The reaction O-H* + CoCp(CO)2 → O-Co(CO)2* + CpH (first ligand exchange) on hydroxylated α-cristobalite SiO2(101) with 4.9 single silanols per nm² (1.63 nm² surface cell) was studied in HSE06-D3(BJ)//r2SCAN+rVV10 (remark: not checked against measurements), where its ΔE_ads before reaction (negative if bound) equals -0.81 eV, its reaction energy ΔE, separated reactants → separated products equals 0.96 eV, its energy change from the separated reactants to the separated products, at the energetically preferred site found equals 0.52 eV, its energy of the adsorbed products relative to the separated reactants, before desorption equals 0.59 eV and its energy needed to release the adsorbed product into the gas phase equals 0.37 eV. The ligand transfer F* + SiCl(CH3)3 → Cl* + SiF(CH3)3, which hands Cl to a top Al atom (originally bonded to 2 O and 2 F) on fluorinated α-Al2O3(0001), with 10.2 F per nm² (1.37 nm² cell) was studied in rev-vdW-DF2//r2SCAN+rVV10 (remark: not checked against measurements; the starting site has a lower form), where its adsorption energy of the reactant in the initial state, negative when bound equals -0.70 eV, its overall reaction energy, separated reactants to separated products equals -0.15 eV, its ΔE from separated reactants to adsorbed products, prior to desorption equals -0.88 eV and its energy of the desorbed gaseous product relative to its adsorbed state equals 0.73 eV. Within rev-vdW-DF2//r2SCAN+rVV10, the reaction N-H* + Zr(OMe)4 → N-Zr(OMe)3* + MeOH (first ligand exchange) on (0001) face of β-Si3N4 bearing 6.0 NH2 and 6.0 NH per 100 Å² (1.50 nm² supercell) (remark: not checked against measurements) is found to have a pre-reaction adsorption energy (negative = energetically favorable) of -0.99 eV, an overall reaction energy ΔE (isolated reactants → isolated products) of 0.31 eV, an E_rxn at the preferred site among those considered (non-interacting reactants to non-interacting products) of -0.20 eV, a reaction energy ΔE_r before product desorption, referenced to the separated reactants of -0.54 eV and an energy change on desorption of the product molecule (adsorbed → gas) of 0.85 eV. Within rev-vdW-DF2//r2SCAN+rVV10, the reaction O-InMe(dmp)* + H2O → O-In(OH)(dmp)* + CH4 (co-reactant's ligand exchange; following O-H* + InMe2(dmp) → O-InMe(dmp)* + CH4; the grafted In is bonded to two OH of the surface; dmp = 3-dimethylaminopropyl) on (010)-oriented β-Ga2O3 with a hydroxylated surface, 5.8 terminal and 5.8 bridge-bonded OH per nm² (1.37 nm² surface cell) (remark: not checked against measurements) is found to have a ΔE_ads before reaction (negative if bound) of -0.70 eV, a reaction energy ΔE, separated reactants → separated products of -0.72 eV, an energy change from the separated reactants to the separated products, at the energetically preferred site found of -1.63 eV, an energy of the adsorbed products relative to the separated reactants, before desorption of -0.91 eV and an energy needed to release the adsorbed product into the gas phase of 0.19 eV.